First-principles data

Ba2UN2S2 [I4/mmm] / r2SCAN / calculated density: 6.45 g cm⁻³ / E_hull (compound itself excluded from the hull): 146 meV/atom / cohesive energy (E_coh): 5.48 eV atom⁻¹
tetragonal Cs2Rb2PtH4 [I4/mmm] / r2SCAN+rVV10 / calculated density: 4.48 g cm⁻³ / E_hull (compound itself excluded from the hull): 48 meV/atom / cohesive energy (E_coh): 2.40 eV atom⁻¹
tetragonal KTaO2Cl2 [P4/mmm] / r2SCAN / calculated density: 4.31 g cm⁻³ / E_hull (compound itself excluded from the hull): 67 meV/atom / cohesive energy (E_coh): 5.32 eV atom⁻¹
orthorhombic Lu4PbC2Sb [Pmma] / r2SCAN+rVV10 / calculated density: 10.76 g cm⁻³ / E_hull (compound itself excluded from the hull): 12 meV/atom / cohesive energy (E_coh): 5.75 eV atom⁻¹ / density of states at the Fermi energy: 0.37 per eV per atom
cubic La3Sn [Pm-3m] / r2SCAN / calculated density: 6.91 g cm⁻³ / cohesive energy (E_coh): 4.32 eV atom⁻¹ / density of states at the Fermi energy: 1.24 per eV per atom
monoclinic BiO(IO3) [P2_1/c] / r2SCAN+rVV10 / calculated density: 7.48 g cm⁻³ / E_hull (compound itself excluded from the hull): 7 meV/atom / cohesive energy (E_coh): 3.42 eV atom⁻¹
antiperovskite Sc3SnC / r2SCAN+rVV10 / calculated density: 4.80 g cm⁻³ / E_hull (compound itself excluded from the hull): -126 meV/atom / cohesive energy (E_coh): 5.69 eV atom⁻¹ / density of states at the Fermi energy: 0.50 per eV per atom
AcAgBi2 [I4/mmm] / r2SCAN / calculated density: 10.21 g cm⁻³ / E_hull (compound itself excluded from the hull): -13 meV/atom / cohesive energy (E_coh): 3.40 eV atom⁻¹ / density of states at the Fermi energy: 0.27 per eV per atom
monoclinic BaAs3 [C2/m] / r2SCAN+rVV10 / calculated density: 5.48 g cm⁻³ / E_hull (compound itself excluded from the hull): -26 meV/atom / cohesive energy (E_coh): 3.65 eV atom⁻¹ / density of states at the Fermi energy: 0.06 per eV per atom
monoclinic NH2Cl [P2_1] / r2SCAN+D4 / calculated density: 1.47 g cm⁻³ / E_hull (compound itself excluded from the hull): 443 meV/atom
LaNi3Rh2 [Cmmm] / r2SCAN / calculated density: 9.45 g cm⁻³ / E_hull (compound itself excluded from the hull): 36 meV/atom / cohesive energy (E_coh): 5.12 eV atom⁻¹ / density of states at the Fermi energy: 1.00 per eV per atom
trigonal Hg2AuTaF6 [P-31m] / r2SCAN+rVV10 / calculated density: 9.66 g cm⁻³ / E_hull (compound itself excluded from the hull): 41 meV/atom / cohesive energy (E_coh): 4.23 eV atom⁻¹ / density of states at the Fermi energy: 0.07 per eV per atom
NaNbOCl4 [C2] / r2SCAN+rVV10 / calculated density: 2.81 g cm⁻³ / E_hull (compound itself excluded from the hull): 14 meV/atom / cohesive energy (E_coh): 4.30 eV atom⁻¹
LaRuH5 [Immm] / r2SCAN / calculated density: 6.03 g cm⁻³ / E_hull (compound itself excluded from the hull): 46 meV/atom
Li6O(PO4)Br [F-43m] / r2SCAN / calculated density: 2.73 g cm⁻³ / E_hull (compound itself excluded from the hull): -2 meV/atom / cohesive energy (E_coh): 4.50 eV atom⁻¹
monoclinic K3F7 [C2/m] / r2SCAN+rVV10 / calculated density: 2.78 g cm⁻³ / cohesive energy (E_coh): 2.76 eV atom⁻¹
orthorhombic KTi3TaO9 [Pmn2_1] / r2SCAN / calculated density: 4.67 g cm⁻³ / E_hull (compound itself excluded from the hull): 8 meV/atom / cohesive energy (E_coh): 6.64 eV atom⁻¹
orthorhombic LiBiO2 [Pccm] / r2SCAN / calculated density: 7.17 g cm⁻³ / E_hull (compound itself excluded from the hull): 6 meV/atom / cohesive energy (E_coh): 3.98 eV atom⁻¹
monoclinic Zr3N2Te2I2 [C2/m] / r2SCAN+rVV10 / calculated density: 5.85 g cm⁻³ / E_hull (compound itself excluded from the hull): 75 meV/atom / cohesive energy (E_coh): 5.33 eV atom⁻¹
HgPt3S4 [P21/c] / r2SCAN+rVV10 / calculated density: 9.67 g cm⁻³ / cohesive energy (E_coh): 4.36 eV atom⁻¹
Rb4WRe2O12 [P-3] / r2SCAN / calculated density: 4.86 g cm⁻³ / E_hull (compound itself excluded from the hull): 24 meV/atom / cohesive energy (E_coh): 5.31 eV atom⁻¹
tetragonal Pd4Ag2P [P4/mmm] / PBEsol / calculated density: 10.49 g cm⁻³ / density of states at the Fermi energy: 0.33 per eV per atom
monoclinic BeIn2F4 [P2_1/m] / r2SCAN / calculated density: 4.19 g cm⁻³ / cohesive energy (E_coh): 4.28 eV atom⁻¹
hexagonal close-packed Al / r2SCAN / calculated density: 2.78 g cm⁻³ / E_hull (compound itself excluded from the hull): 37 meV/atom / density of states at the Fermi energy: 0.39 per eV per atom [expt.: Al (fcc, Fm-3m): density = 2.71 g/cm³ (293 K)]